Relaxed structures from a DFT study of cyclo[CCCHCH(O)CH] adsorbed on Rh(100)

They can include metastable forms and reference structures, such as a clean host or a free molecule. Learned potentials proposed many of the starting structures, and made any amorphous part.

A slab (C5H3ORh80), relaxed in rev-vdW-DF2 with the first 48 atoms held:
89
Lattice="10.7803 0 0 0 10.7803 0 0 0 25" pbc="T T F"
Rh 0 0 6
Rh 2.695 0 6
Rh 5.39 0 6
Rh 8.085 0 6
Rh 0 2.695 6
Rh 2.695 2.695 6
Rh 5.39 2.695 6
Rh 8.085 2.695 6
Rh 0 5.39 6
Rh 2.695 5.39 6
Rh 5.39 5.39 6
Rh 8.085 5.39 6
Rh 0 8.085 6
Rh 2.695 8.085 6
Rh 5.39 8.085 6
Rh 8.085 8.085 6
Rh 1.347 1.347 7.906
Rh 4.043 1.347 7.906
Rh 6.738 1.347 7.906
Rh 9.433 1.347 7.906
Rh 1.347 4.043 7.906
Rh 4.043 4.043 7.906
Rh 6.738 4.043 7.906
Rh 9.433 4.043 7.906
Rh 1.347 6.738 7.906
Rh 4.043 6.738 7.906
Rh 6.738 6.738 7.906
Rh 9.433 6.738 7.906
Rh 1.347 9.433 7.906
Rh 4.043 9.433 7.906
Rh 6.738 9.433 7.906
Rh 9.433 9.433 7.906
Rh 0 0 9.811
Rh 2.695 0 9.811
Rh 5.39 0 9.811
Rh 8.085 0 9.811
Rh 0 2.695 9.811
Rh 2.695 2.695 9.811
Rh 5.39 2.695 9.811
Rh 8.085 2.695 9.811
Rh 0 5.39 9.811
Rh 2.695 5.39 9.811
Rh 5.39 5.39 9.811
Rh 8.085 5.39 9.811
Rh 0 8.085 9.811
Rh 2.695 8.085 9.811
Rh 5.39 8.085 9.811
Rh 8.085 8.085 9.811
Rh 1.351 1.353 11.732
Rh 6.734 1.353 11.732
Rh 9.433 1.351 11.722
Rh 9.433 4.041 11.727
Rh 1.344 6.718 11.71
Rh 4.043 6.718 11.711
Rh 6.741 6.718 11.71
Rh 9.433 6.727 11.716
Rh 9.433 9.439 11.722
Rh 1.329 9.453 11.715
Rh 4.043 9.457 11.735
Rh 6.756 9.453 11.715
Rh 4.043 1.337 11.757
Rh 4.043 4.03 11.768
Rh 1.379 4.053 11.775
Rh 6.706 4.053 11.775
Rh 2.633 8.04 13.523
Rh 5.452 8.04 13.523
Rh 8.104 8.081 13.525
Rh 10.761 8.081 13.525
Rh 8.096 0.01 13.554
Rh 10.769 0.01 13.554
Rh 2.688 2.658 13.576
Rh 5.397 2.658 13.576
Rh 8.09 2.691 13.558
Rh 10.776 2.691 13.558
Rh 8.094 5.392 13.556
Rh 10.772 5.392 13.556
Rh 2.673 5.422 13.67
Rh 5.412 5.421 13.669
Rh 2.664 10.764 13.703
Rh 5.421 10.764 13.703
C 3.317 9.371 15.026
C 4.767 9.371 15.026
O 4.043 5.948 15.23
C 2.841 8.132 15.608
C 5.245 8.133 15.608
C 4.043 7.234 15.959
H 1.886 8.001 16.121
H 6.2 8.002 16.122
H 4.043 6.94 17.024

A slab (C5H3ORh80), relaxed in rev-vdW-DF2 with the first 48 atoms held:
89
Lattice="10.7803 0 0 0 10.7803 0 0 0 25" pbc="T T F"
Rh 0 0 6
Rh 2.695 0 6
Rh 5.39 0 6
Rh 8.085 0 6
Rh 0 2.695 6
Rh 2.695 2.695 6
Rh 5.39 2.695 6
Rh 8.085 2.695 6
Rh 0 5.39 6
Rh 2.695 5.39 6
Rh 5.39 5.39 6
Rh 8.085 5.39 6
Rh 0 8.085 6
Rh 2.695 8.085 6
Rh 5.39 8.085 6
Rh 8.085 8.085 6
Rh 1.347 1.347 7.906
Rh 4.043 1.347 7.906
Rh 6.738 1.347 7.906
Rh 9.433 1.347 7.906
Rh 1.347 4.043 7.906
Rh 4.043 4.043 7.906
Rh 6.738 4.043 7.906
Rh 9.433 4.043 7.906
Rh 1.347 6.738 7.906
Rh 4.043 6.738 7.906
Rh 6.738 6.738 7.906
Rh 9.433 6.738 7.906
Rh 1.347 9.433 7.906
Rh 4.043 9.433 7.906
Rh 6.738 9.433 7.906
Rh 9.433 9.433 7.906
Rh 0 0 9.811
Rh 2.695 0 9.811
Rh 5.39 0 9.811
Rh 8.085 0 9.811
Rh 0 2.695 9.811
Rh 2.695 2.695 9.811
Rh 5.39 2.695 9.811
Rh 8.085 2.695 9.811
Rh 0 5.39 9.811
Rh 2.695 5.39 9.811
Rh 5.39 5.39 9.811
Rh 8.085 5.39 9.811
Rh 0 8.085 9.811
Rh 2.695 8.085 9.811
Rh 5.39 8.085 9.811
Rh 8.085 8.085 9.811
Rh 1.322 1.371 11.695
Rh 4.085 1.389 11.68
Rh 4.034 4.043 11.741
Rh 9.417 4.036 11.721
Rh 1.335 4.056 11.719
Rh 1.342 6.741 11.728
Rh 4.029 6.739 11.737
Rh 6.729 6.729 11.729
Rh 9.432 6.741 11.725
Rh 1.327 9.412 11.716
Rh 4.076 9.423 11.714
Rh 9.441 9.439 11.75
Rh 6.738 1.323 11.782
Rh 9.437 1.326 11.754
Rh 6.708 4.003 11.765
Rh 6.737 9.445 11.77
Rh 2.762 0.091 13.387
Rh 10.759 2.7 13.547
Rh 10.766 5.384 13.55
Rh 2.655 2.749 13.563
Rh 8.098 2.69 13.561
Rh 2.679 5.416 13.558
Rh 5.383 5.38 13.556
Rh 8.082 5.385 13.552
Rh 5.396 8.029 13.551
Rh 8.09 8.07 13.559
Rh 10.763 8.063 13.565
Rh 8.146 10.766 13.586
Rh 5.346 2.714 13.669
Rh 2.665 8.057 13.665
Rh 5.371 10.629 13.815
Rh 0.093 10.752 13.758
C 2.708 9.539 15.031
C 1.715 10.642 15.104
O 5.053 1.32 15.236
C 2.51 1.073 15.402
C 4.018 10.011 15.518
H 2.017 1.993 15.754
C 3.908 0.708 15.918
H 4.681 9.35 16.087
H 4.034 0.937 16.993
